compound, case, method, remark, result
"GaN(0001), with three Cl for every four top Ga atoms", "etch step *GaCl2 + *N + HF(g) + H2O(g) → *GaCl2-F + *N-H + H2O(g) (HF splitting its H-F bond over GaCl2 and N, with H2O as the proton's relay), A = 1.05 nm² per surface cell", r2SCAN+rVV10, not checked against measurements; other bonds change too; the polar slab has an unscreened field, "total adsorption energy of both molecules before reaction, negative if bound -1.72 eV"
"amorphous Si2N2O with NH2, OH and NH surface densities of 1.7, 3.4 and 3.4 nm⁻², respectively", "etch step (*NH)(*O)SiF2 + HF(g) + HF(g) → (*O)SiF3···*NH2 + HF(g) (HF adding across the Si-N back bond, with a second HF as the proton's relay; once the site has reacted with 1 HF), on the Si atom with Si–F (1.58, 1.60 Å), Si–O (1.62 Å) and Si–N (1.68 Å) bonds in the starting structure, 1.18 nm² per cell", rev-vdW-DF2//r2SCAN+rVV10, "not checked against measurements; one patch of a glass that a learned potential made; one site of one small amorphous model; the surface is metastable, as it has a lower form", total adsorption energy of the two co-adsorbed reactants (negative for exothermic adsorption) -1.24 eV; net energy change from separated reactants to separated products at the best site located -0.48 eV
β-Si3N4(0001) with NH2 and NH coverages of 6.0 and 6.0 nm⁻², "etch step (*N)2(*NH)Si(OCH3) + HF(g) + H2O(g) → (*N)2(*NH)SiF + CH3OH(g) + H2O(g) (HF replacing OCH3, with H2O as the proton's relay), 1.50 nm² slab model", HSE06-D3(BJ)//r2SCAN+rVV10 with a CCSD(T) cluster correction, not checked against measurements, total adsorption energy of the two co-adsorbed reactants (negative for exothermic adsorption) -1.14 eV; energy of reaction for infinitely separated reactants and products -0.42 eV; reaction energy from separated reactants to adsorbed products -1.26 eV; E_des (both gaseous products together) 0.84 eV
"Si(100)(2×1)-H, one H atop each dimer atom", "etch step (*Si)2(*SiH)GeF + HF(g) + H2O(g) → (*Si)2GeF2 + *SiH2 + H2O(g) (HF breaking the Ge-Si dimer bond, with H2O as the proton's relay; Ge in place of the reacting Si atom), A = 1.18 nm² per surface cell", RPBE//r2SCAN+rVV10, not checked against measurements, "total adsorption energy of both molecules before reaction, negative if bound -0.41 eV; reaction energy at infinite separation of both reactants and products -0.18 eV; reaction energy from the separated reactants to the adsorbed products, before desorption -0.15 eV; desorption energy of the volatile product -0.03 eV"
AlN(10-10) surface with every top-layer Al capped by one NH2 and every top-layer N capped by one H, "reaction N-AlMe2* + NH3 + NH3 → N-AlMe(NH2)* + CH4 + NH3 (co-reactant's ligand exchange; following N-H* + AlMe3 → N-AlMe2* + CH4; the grafted Al is bonded to one N and one NH2 of the surface), lateral cell area of 0.93 nm²", HSE06-D3(BJ)//r2SCAN+rVV10, not checked against measurements, "E_coads of both molecules before reaction, negative = bound -0.80 eV; E_rxn (separated products vs. separated reactants) -0.52 eV; reaction energy for the lowest-energy site found, between separated reactants and separated products -1.10 eV; reaction energy from separated reactants to adsorbed products, before desorption -1.25 eV; E_des (both gaseous products together) 0.73 eV"
amorphous SiO2 with a surface OH concentration of 4.1 × 10¹⁴ cm⁻², "etch step (*O)SiF3 + HF(g) + H2O(g) → *OH + H2O(g) + SiF4(g) (HF breaking the last Si-O back bond, with H2O as the proton's relay; once the site has reacted with 1 HF), one Si at the site coordinated before the step to F at 1.56, 1.57 and 1.57 Å and O at 1.59 Å, 1.45 nm² simulation cell", HSE06-D3(BJ)//r2SCAN+rVV10, "not checked against measurements; one patch of a glass that a learned potential made; one site of one small amorphous model; the surface is metastable, as it has a lower form", "total adsorption energy of both molecules before reaction, negative if bound -1.31 eV; reaction energy at infinite separation of both reactants and products -0.08 eV; reaction energy from the separated reactants to the adsorbed products, before desorption -0.93 eV; combined desorption energy of the two gas-phase products 0.85 eV"
"Si0.5Ge0.5(100)-(2×1), with one H on each dimer atom", "etch step (*Ge)(*GeH)(*Si)Si(OH) + H2O(g) + H2O(g) → (*GeH)(*Si)Si(OH)2 + *GeH + H2O(g) (H2O breaking the Si-Ge back bond, with a second H2O as the proton's relay), at the Si that starts bonded to O at 1.66, Si at 2.36, Ge at 2.40 and Ge at 2.47 Å, whose 2.40 Å bond breaks, 1.22 nm² cell", rev-vdW-DF2//r2SCAN+rVV10, not checked against measurements; one random arrangement of the alloy, total adsorption energy of the two co-adsorbed reactants (negative for exothermic adsorption) -0.90 eV; energy of reaction for infinitely separated reactants and products -0.09 eV; net energy change from separated reactants to separated products at the best site located -0.14 eV; reaction energy from separated reactants to adsorbed products -0.47 eV; desorption energy E_des of the volatile product 0.37 eV
OH/4H-SiC(0001) (1 OH per surface Si site), "etch step (*C)3Si(OH) + HF(g) + H2O(g) → (*C)2SiF(OH) + *CH + H2O(g) (HF breaking the Si-C back bond, with H2O as the proton's relay), 0.98 nm² slab model", RPBE//r2SCAN+rVV10, not checked against measurements; on the hexagonally stacked one of this polytype's two terraces, total adsorption energy of the two co-adsorbed reactants (negative for exothermic adsorption) -0.30 eV; energy of reaction for infinitely separated reactants and products 2.44 eV; net energy change from separated reactants to separated products at the best site located 2.23 eV; reaction energy from separated reactants to adsorbed products 2.39 eV
Ge(111):H (1 H per top Ge), "etch step (*Ge)3GeH + HF(g) + HF(g) → (*Ge)3GeF + HF(g) + H2(g) (HF replacing H, with a second HF as the proton's relay), 1.25 nm² slab model", HSE06-D3(BJ)//r2SCAN+rVV10 with a ωB97M-V cluster correction, not checked against measurements, total adsorption energy of the two co-adsorbed reactants (negative for exothermic adsorption) -0.43 eV; energy of reaction for infinitely separated reactants and products -0.31 eV; reaction energy from separated reactants to adsorbed products -0.77 eV; E_des (both gaseous products together) 0.46 eV
"fluorinated anatase TiO2(101), with 5.2 terminal F and 5.2 bridging F per nm²", "etch step *TiF2 + *O + HF(g) + H2O(g) → *TiF2-F + *O-H + H2O(g) (HF splitting its H-F bond over TiF2 and O, with H2O as the proton's relay), A = 1.16 nm² per surface cell", r2SCAN+rVV10, not checked against measurements, "total adsorption energy of both molecules before reaction, negative if bound -0.97 eV; reaction energy at infinite separation of both reactants and products 0.43 eV"
hydroxylated monoclinic ZrO2(-111) with a bridging OH coverage of 4.5 per nm², "etch step *Zr + *OH + HF(g) + H2O(g) → *Zr-F + H2O(g) + H2O(g) (HF turning OH into H2O, with H2O as the proton's relay), A = 1.33 nm² per surface cell", ωB97M-V//r2SCAN+rVV10, not checked against measurements, "total adsorption energy of both molecules before reaction, negative if bound -2.07 eV; reaction energy at infinite separation of both reactants and products -0.47 eV; reaction energy from the separated reactants to the adsorbed products, before desorption -2.28 eV; combined desorption energy of the two gas-phase products 1.81 eV"